Simulation summary

crystal & symmetry & method & result & experiment \\
\hline
Li$_{5}$NCl$_{2}$ & R-3m & DFT-r2SCAN & volumetric mass density 1.84 g/cc; decomposition energy (negative if stable) 0 meV/atom; cohesive energy E$_{c}$ 3.18 eV/atom & - \\
orthorhombic FeLuO$_{3}$ & Pnma & DFT-r2SCAN & volumetric mass density 8.51 g/cc; decomposition energy (negative if stable) -3 meV/atom; cohesive energy E$_{c}$ 6.28 eV/atom & density = 8.46 g/cm³ (single crystal, X-ray density, X-ray diffraction) \\
ScSbTe & P4/nmm & DFT-r2SCAN & volumetric mass density 6.36 g/cc; decomposition energy (negative if stable) 81 meV/atom; cohesive energy E$_{c}$ 3.92 eV/atom; total DOS at the Fermi energy 0.18 per eV per atom & - \\
CrBiCl$_{6}$ & P6$_{3}$ & r²SCAN+U+rVV10 & volumetric mass density 3.52 g/cc; decomposition energy (negative if stable) 108 meV/atom & - \\